First-principles data

r2SCAN meta-GGA run on LiZnPO4 (lithium zinc phosphate) [I-4], ε_[100] = -0.5%, uniaxial finished: static relative permittivity = 5.5